Computed values

crystal	system	method	remark	result
normal Si-N bond near the interface of a nitrided SiO2 layer on the polar faces of 4H-SiC	1.6 Å into the amorphous SiO2 from interface 1, the Si face, (0001), of 4H-SiC against nitrided SiO2, total charge 0, reaction: Si-N + H2O → Si-OH + H-N	RPBE	one path at one site in one model; may include a change elsewhere in the stack; not checked against measurements	EIS relative to neutral site + H2O(g) 0.29 eV; apparent activation energy relative to the separated neutral site and gas-phase H2O 1.81 eV; EFS relative to neutral site + H2O(g) 0.92 eV
vacant O site near the interface of the HfO2/SiO2 stack on the (110) face of Si	0.5 Å into the amorphous SiO2 from interface 1, the upper (110) face of Si against SiO2, total charge 0, reaction: Si-Si + H2O → Si-OH + H-Si	HSE06	one path at one site in one model; not checked against measurements	EIS relative to neutral site + H2O(g) 0.08 eV; EFS relative to neutral site + H2O(g) -0.55 eV